1. Bi2SnHg (P4/mmm, tetragonal): HSE06 hybrid DFT theoretical bandgap energy 0.0 eV
2. Ga8Cu3Pd2 (Cmmm, orthorhombic): r2SCAN meta-GGA theoretical bandgap energy 0.0 eV